Calculated properties

| formula | symmetry | system | method | remark | result | experimental value |
|---|---|---|---|---|---|---|
| tetragonal AsLaTi | P4/nmm | - | SCAN | - | calculated bandgap 0.00 eV | - |
| 1T-TiTe2 | P-3m1 | +0.5% uniaxial strain along [1-100] | r²SCAN+D3(BJ) | - | average DOS within approximately ±0.2 eV of the Fermi level 0.428 states/eV per atom; ⟨v$_F$⟩ 3.961 10⁵ m/s; energy difference ΔE with respect to the unstrained lattice 0.110 meV per atom; uniaxial tensile stress (negative in compression) 0.354 GPa | - |
| trigonal AsS$_2$Sc$_3$ | P-3m1 | - | r²SCAN | - | calculated bandgap 0.00 eV | - |
| monoclinic PbSSeSn | P2/m | -1.5% uniaxial strain along [100] | r²SCAN+rVV10 | - | calculated bandgap 0.00 eV | - |
| rhombohedral bismuth indate | R-3 | - | GGA-PBEsol | - | relative permittivity ε$_r$ (electronic contribution, averaged over directions) 6.364; long-wavelength refractive index n$_∞$ averaged over polarisation directions 2.523; Δn (n$_e$ − n$_o$) -0.076 | - |
| L21 Co$_2$GaHf | - | - | HSE | - | average DOS within approximately ±0.2 eV of the Fermi level 0.454 states/eV per atom; degree of spin polarisation around E$_F$ -45.33 %; maximum spin magnetic moment on a single atom 1.749 μB | - |
| B4 magnesium monosulfide | - | - | r²SCAN | - | maximum zone-centre vibrational frequency of the computational cell 342.2 1/cm | - |
| monoclinic AgGe$_2$S$_4$Y | P2/m | - | HSE | - | formation energy per atom -0.75 eV/atom | - |
| monoclinic CdLi$_2$Se$_3$SiTe | Cm | - | WC | - | average electron effective mass 0.17 m_0 | - |
| tetragonal Ag$_3$Ni$_2$Rh | P4/mmm | on the lattice of RhNi2Zn3 | r²SCAN+rVV10 | - | average DOS within approximately ±0.2 eV of the Fermi level 1.006 states/eV per atom; degree of spin polarisation around E$_F$ -67.27 %; maximum spin magnetic moment on a single atom 0.682 μB | - |
| Ca5Se4Te | Immm | - | GGA-PBEsol | doubtful | average electron effective mass 0.37 m_0 | - |
| hexagonal Ca$_5$Pd | P-62m | - | HSE03 | - | mean atomic volume 34.8 Å³/atom | - |
| rhombohedral Co$_2$In$_2$Ni | R3m | - | GGA-PBEsol | without LO-TO splitting | top zone-centre optical mode 225 1/cm | - |
| rhombohedral CsO$_3$RbSn$_2$ | R-3m | at 4.5 GPa | r²SCAN+rVV10 | - | calculated bandgap 0.86 eV | - |
| trigonal AlAu | P-3m1 | 4 + 4 superlattice | r²SCAN | - | crystallographic density D$_x$ 11.07 g/cm3; average nearest-neighbor distance 2.763 Å; lattice parameter a 2.925 Å; unit-cell parameter c 18.13 Å; mean Al–neighbor distance (12 nearest neighbors) 2.846 Å; mean Au–neighbor distance (12 nearest neighbors) 2.907 Å | AlAu (distorted MnP (B31) type, P21/m): density 11 g/cm³ (X-ray density, Guinier X-ray diffraction) |
| tetragonal ordered Sc$_{0.75}$In$_{0.25}$N | I4/mmm | +1% uniaxial strain along [001] | PET-OMAD-S (machine-learned potential) | - | energy difference ΔE with respect to the unstrained lattice 0.927 meV per atom; uniaxial tensile stress (negative in compression) 2.637 GPa | - |